According to PBEsol on rescaled r²SCAN geometries (VASP), Sn_Al at the ISF on the (111) plane in AlN (space group F-43m, cubic) (charge state +1, relative to its bulk site on the lower-energy side of the polar fault) (remark: not checked against measurements; uncertain by about 0.02 eV from the potential step across the fault) has a site energy ΔE in a hexagonal (h) stacking environment, 0.3 Å from the centre of the planar defect towards the cation-terminated face of 0.370 eV, a segregation energy E_seg (negative if favourable) in locally hexagonal stacking, 2.2 Å from the fault centre on the anion-face side of 0.499 eV and a relative energy of the site with local cubic stacking 2.8 Å from the fault midplane on the cation-face side of 0.121 eV. According to r²SCAN+rVV10, the reaction Hf* + 4 Cl* + 2 CF3COOH(g) → Hf vacancy + HfCl2(CF3COO)2(g) + 2 HCl(g) at a top Hf atom (originally bonded to 4 O and 3 Cl) on Cl-terminated m-HfO2(-111) (9.2 Cl nm⁻²) (cell area 1.31 nm²) (remark: this method missed its lab check on which materials etch; includes the strain of a crowded layer; may include a rearrangement of the surface) has an overall reaction energy, normalized per atom removed of 1.58 eV. At the DD-PBE0 on HSE06 geometries level, a magnesium dopant on a hafnium site paired with an interstitial hydrogen atom in HfZrO4 (space group Pc, monoclinic) (polar orthorhombic phase, Hf and Zr in alternate (001) planes, charge 0, spin 1/2, about C1 symmetry, nucleus: Mg with 7 O at 2.06 to 2.36 Å and 1 H at 2.14 Å, part of the defect, 2.1 Å from the atom with the most spin) (remark: this charge is never the stable one) shows a CQ(²⁵Mg) of 7.06 MHz and a spin-up minus spin-down electron count in the atom's Voronoi cell of -0.005 electrons. At the r2SCAN level, an O atom (bonded to 1 In and 2 Ga; to 1 In, 2 Ga and 1 Zn without the defect; 2.52 Å from the defect) at interstitial H (charge +1; as a hydroxyl; nearest metals In at 2.7 Å, In at 2.8 Å, In at 3.0 Å, Ga at 3.2 Å and Ga at 3.3 Å) in reduced-density amorphous InGaZnO4 (ρ = 5.53 g cm⁻³) (remark: not checked against measurements; a learned potential made the glass; includes a lasting rearrangement of the glass; without the cell's charged background, about 0.2 eV higher per unit of positive charge; with the core hole its sign may differ) shows an initial-state O 1s binding energy relative to the average for oxygen in the defect-free film of 0.37 eV and an initial-state chemical shift of the O 1s XPS binding energy from the same atom's defect-free value of 0.79 eV. According to PBEsol ΔSCF on r²SCAN+rVV10 geometries, a Sc atom (bonded to 11 C, and to O of the surface) of intact adsorbed Sc(MeCp)3 on α-cristobalite SiO2(101) with 4.9 single silanols per nm² (coverage 0.61 per nm²) (remark: its lab check passed, but had no case like this; partly dissociated, with a bond stretched by over 18%; its calibration, in a metal, may not carry over; less sure for a transition metal in a compound) has a binding energy Eb of the scandium 2p3/2 level with respect to the vacuum level of the surface without adsorbates (calibrated to one measured line) of 404.68 eV. According to rev-vdW-DF2, outward diffusion of Si at the Al/Ru-terminated RuAl(110) surface (1.3 Si atoms/nm², from its most stable site 2.15 to 4.3 Å deep to that on the surface) (remark: not checked against measurements; metastable, as a structure with a displaced host atom lies over 1 eV lower; the saddle leads to a state with a displaced host atom; not the effective barrier, as the route passes a lower minimum that would trap the atom) has an energy of the saddle point relative to the starting site, without zero-point energy of 0.08 eV. At the r2SCAN level, interfacial Ag at coincident Ru(0001)/low-quartz SiO2(0001) (O-terminated) (substituting on the most compressed Ru site, one solute atom per 0.82 nm², matched at 13:4 surface cells, rotated by 13.9°, SiO2 strained by -0.9% and -0.9%) (remark: not checked against measurements; an idealized interface, with no sites tried inside the SiO2) shows a segregation energy ΔE_seg from a bulk Ru substitutional site (negative if bound) of -0.41 eV. According to B3LYP-D4/C-PCM, the AlAs model cluster Al(OH)2(H2O)-AsH2 at the first transition state of its aluminum–arsenic bond cleavage by HBr in aqueous medium (3 further explicit waters, etchant at 1 mol/L, its parts already together, direct path with no adduct; at this point: H transfer) has a length of the Al–As bond to the leaving group of 2.458 Å and an imaginary frequency (absolute value) of 1120 1/cm. At the r2SCAN level, an indium dopant on a niobium site in NbAl3 (space group I4/mmm, tetragonal) shows a net Bader charge of indium of -0.61 e, an In magnetic moment of 0 μ_B, a defect relaxation volume of 10.6 Å3 and a closest In-Al contact of 2.80 Å. At the optB88-vdW//rev-vdW-DF2 level, Zn(C2H5)2/Ir(111) with 3.1 acac nm⁻² preadsorbed (1.61 nm² cell, acac: acetylacetonate) (remark: the layer has a lower arrangement that the search missed; the search may have missed a lower arrangement of the layer; a rough estimate, and no saddle) shows an E_pen through the adlayer (relative to the gas phase) of 0.41 eV. At the HSE06 ΔSCF on r²SCAN+rVV10 geometries level, a surface Si atom (bonded to 3 N, and to N of the adsorbate; 0.2 Å below the adsorbate-free surface's top heavy atom; one of 2 alike) beside intact adsorbed Ta(NtBu)(NEt2)3 on beta-Si3N4 (0001) (clean surface) (surface coverage 0.67 nm⁻²) (remark: its lab check passed, but had no case like this; the surface is metastable, as it has a lower form) shows a binding energy Eb of the silicon 2p3/2 level with respect to the vacuum level of the surface without adsorbates (calibrated to one measured line) of 106.79 eV and a Si 2p3/2 BE shift from the substrate signal of -0.02 eV. According to optB88-vdW//rev-vdW-DF2, the reaction Hf(cyclo[C(CH2)CHCHCHCH])(CH3O)(MeCp)(CH3)* → Hf(CH3O)(MeCp)(CH3)* + cyclo[C(CH2)CHCHCHCH]* on Si-terminated HfSi(210) (axes b < c < a) (remark: the same calculation in rev-vdW-DF2 missed its lab check; an adsorbate's ring lies on the surface, and has nearly left its metal) has a reaction barrier measured from the adsorbed reactant of 0.53 eV. At the PBEsol at r²SCAN's lattice level, a missing calcium atom paired with an interstitial hydrogen atom in cubic CaF2 (orthorhombic C_2v center, charge q = -1) shows an average distance between the defect H and its 2 neighbouring F atoms in a supercell of 72 lattice sites sampled at a single k-point of 1.156 Å and a d(H···F) to the closest acceptor faced by the defect H (72-site supercell, 1 k-point) of 1.159 Å. According to ωB97M-V//ωB97X-D3(BJ), electron-impact cracking of WF5(NiPr2) gas to WF5⁺ + NiPr2 + 2e⁻ (remark: not checked against measurements) has a reaction threshold energy from thermochemistry at 0 K of 12.08 eV. According to r²SCAN+rVV10, polar orthorhombic (Pca21) HfO2 with Sr on 6.25% of the cation sites and W on 6.25% of the cation sites (stress-free, one quasi-random Hf28Sr2W2O64 cell, single domain, axis 1 the long one and 3 along the polarization as counted from fluorite) has an e33 (clamped-ion) of 0.61 C m⁻², an e33, ionic part of -2.22 C m⁻² and an elastic constant C33 without internal-strain relaxation of 445 GPa. At the HSE06 ΔSCF level, an O atom (bonded to 1 N at 1.29 Å and 1 In at 2.11 Å with an angle of 114°; bonded to the added N; 0.5 Å into the amorphous InGa3Zn2O8 from the interface) at an O vacancy with added N (charge +4; spin moment 1 μB; at the interface) in a stack of a-HfO2-coated a-InGa3Zn2O8 (remark: atoms' shifts narrowly missed their lab check; one small model of the interface; the mean of any spin-split line; includes a wider rearrangement of the stack; atoms move off their sites) shows an O 1s CLS vs. mean BE inside defect-free a-InGa3Zn2O8 of 2.03 eV.